DFT results

compound	case	functional	result
the transition state of the gas-phase protolysis RhCl3 + H2O2 → Rh(OOH)Cl2 + HCl	singlet path	ωB97X-D3(BJ)	length of the developing hydrogen–chlorine bond 1.56 Å; Mayer bond order (MBO) of the H–Cl bond being formed 0.52
reactant complex (RC) of the protolysis WO₂(OH)Cl(g) + H₂O(g) → WO₂(OH)₂(g) + HCl(g)	singlet	ωB97X-D3(BJ)	H-Cl bond distance (bond that forms during the reaction) 2.72 Å; hydrogen-chlorine bond order from Mayer analysis for the bond that the reaction forms 0.00
activated complex in the gas-phase protolytic reaction between InCl₃ and CH₃SH that yields In(CH₃S)Cl₂ and HCl	singlet path	ωB97X-D3(BJ)	length of the developing hydrogen–chlorine bond 1.43 Å; Mayer bond order (MBO) of the H–Cl bond being formed 0.64
pre-reaction complex of the gas-phase protolysis SnCl₄ + CH₃C(O)OH → Sn(CH₃C(O)O)Cl₃ + HCl	singlet	ωB97X-D3(BJ)	H-Cl bond distance (bond that forms during the reaction) 2.17 Å; hydrogen-chlorine bond order from Mayer analysis for the bond that the reaction forms 0.12
the reactant complex of the gas-phase protolysis HfCl4 + HN(CH3)2 → Hf(N(CH3)2)Cl3 + HCl	singlet	ωB97X-D3(BJ)	H-Cl bond distance (bond that forms during the reaction) 3.05 Å; hydrogen-chlorine bond order from Mayer analysis for the bond that the reaction forms 0.00